Calculated properties

We ran BLYP on monoclinic ordered Sc₀.₅In₀.₅N (space group #12) (remark: doubtful: it includes the strain energy of another functional's geometry) and found that its formation energy is -0.87 eV/atom.
When M'-LuTaO₄ is calculated with DFT (r2SCAN), the formation energy is -3.53 eV/atom.
When wurtzite InBi is calculated with hybrid DFT (HSE06) (remark: doubtful: it includes the strain energy of another functional's geometry), the formation energy is -0.06 eV/atom.
We ran r2SCAN+SOC on orthorhombic ordered In₂Sb₀.₅As₂.₅ (space group #44) (remark: doubtful: it includes the strain energy of another functional's geometry) and found that its formation energy is -0.19 eV/atom.